Calculated properties

- interstitial O near the interface of SiO2 on Si0.75Ge0.25(001) strained to Si, 0.1 Å into the Si0.75Ge0.25 from interface 1, bonded to 2 Si at charge 0, bonded to 2 Si at charge -2: r2SCAN (remark: one site in one model; a metastable level in HSE06; its rebonding leaves an atom further out short of a bond; the same calculation in HSE06 missed its lab check) thermodynamic charge transition level ε(-1/-2) referenced to the Si0.75Ge0.25 valence band maximum 0.53 eV
- interstitial germanium close to the interface of a HfO2/SiO2 bilayer on (001)-oriented Si0.75Ge0.25 biaxially strained to the Si lattice constant, 0.3 Å into the Si0.75Ge0.25 from interface 4, the lower (001) face of Si0.75Ge0.25 against SiO2, bonded to 3 Ge + 2 Si at charge +2, bonded to 1 Ge + 1 H + 1 Si at charge -1: TASK (remark: one site in one model; one charge is only metastable; the same calculation in HSE06 missed its lab check) thermodynamic charge transition level ε(+2/+1) referenced to the Si0.75Ge0.25 valence band maximum -0.29 eV
- Zn on Si's site near the interface of pseudomorphic Si0.75Ge0.25 on Si(001), 2.0 Å deep in Si0.75Ge0.25, measured from interface 1, 4-fold coordinated by Si: HISS (remark: one site in one model; the same calculation in HSE06 missed its lab check) thermodynamic charge transition level ε(0/-1) referenced to the Si0.75Ge0.25 valence band maximum 0.08 eV, thermodynamic charge transition level ε(-1/-2) referenced to the Si0.75Ge0.25 valence band maximum 0.54 eV